| compound | case | functional | remark | nuclear quadrupole coupling constant C_Q of ⁶⁷Zn [MHz] | quadrupole asymmetry parameter η |
|---|---|---|---|---|---|
| melt-quenched amorphous InGaZnO$_{4}$ (quench rate 270 K/ps) | Zn atom (bonded to 3 O; to 4 O without the defect; 3.73 Å from the defect) at an O vacancy (charge +2; the missing O was bonded to 1 In, 1 Ga and 1 Zn; nearest metals Zn at 2.1 Å, In at 2.5 Å, Ga at 3.0 Å, Ga at 3.1 Å and Ga at 3.5 Å) | DFT (r2SCAN) | such values missed their lab check; a learned potential made the glass | 42.5 | 0.44 |